Calculated properties

compound	system	method	remark	system potential energy measured from that of the unperturbed target and the free projectile [eV]
uncovered (-111) face of HfO2 in the monoclinic phase	one impact of a neutral 35 eV Ar atom, incident along the normal, on a line that passes 0.80 Å from O 1.2 Å below the top and 1.59 Å from Hf 1.2 Å below the top, slab at 0 K, at the moment of the greatest force on the projectile	PBEsol on r2SCAN geometries	not checked against measurements; one trajectory, not a mean	15.71